DFT results

With DFT (r2SCAN), we obtain for Ru substituting for Si at the Σ5 (310)[001] symmetric tilt grain boundary in fluorite CoSi2 (substituting for Si 0.2 Å from the boundary plane, one solute atom per 0.89 nm²) (remark: not checked against measurements) a bulk-to-segregation-site energy difference for the solute, substitutional in bulk CoSi2 as reference (negative = exothermic segregation) of -0.80 eV. Calculations on P substituting for Co at the coincidence interface of Si-terminated CoSi2(111) with N-terminated wurtzite AlN(000-1) (substituting on the most compressed Co site, one solute atom per 1.10 nm², matched at 9:13 surface cells, rotated by 13.9°, AlN strained by 0.7% and 0.7%) with DFT (r2SCAN) (remark: not checked against measurements; an idealized interface, with no sites tried inside the AlN) yield a bulk-to-segregation-site energy difference for the solute, substitutional in bulk CoSi2 as reference (negative = exothermic segregation) of 0.79 eV. With DFT (PBEsol), we obtain for Ru replacing Si at the coincidence-lattice interface between Si-terminated CoSi2(111) and Ta-terminated TaN(0001) in the WC structure (one solute atom per 0.86 nm², matched at 7:12 surface cells, rotated by 10.9°, TaN strained by -2.2% and -2.2%) (remark: not checked against measurements; an idealized interface, with no sites tried inside the TaN; may depend strongly on the coverage; the solute relaxes over 1 Å off that site) an E_seg at the most stable segregation site, relative to a substitutional site in bulk CoSi2 (negative if bound) of -1.12 eV. With DFT (r2SCAN), we obtain for P substituting for Si at the coincidence interface of Si-terminated CoSi2(111) with Si-terminated 3C-SiC(111) (substituting for Si 1.0 Å from the interface plane, one solute atom per 1.10 nm², matched at 9:13 surface cells, rotated by 13.9°, SiC strained by 1.5% and 1.5%) (remark: not checked against measurements; an idealized interface, with no sites tried inside the SiC) a bulk-to-segregation-site energy difference for the solute, substitutional in bulk CoSi2 as reference (negative = exothermic segregation) of -0.66 eV.